Simulation summary

Formula & Symmetry & System & Method & Remark & Change in relaxed cleavage energy per magnesium atom (energy of segregation from the crystal to the cleaved surface, negative means embrittlement) [eV] & Relative change in relaxed work of separation with respect to the pure crystal [%] \\
\hline
copper (Cu) & Fm-3m & decohesion at a (100) layer of magnesium atoms substituting for copper, Γ_Mg = 3.92 nm⁻² (1 per 4 primitive 2D cells), cell charge q = 0, cleaved between atomic planes spaced by 1.79 Å & PBEsol on rescaled r2SCAN geometries & the same calculation in r2SCAN missed its lab check & -0.76 & -13.2 \\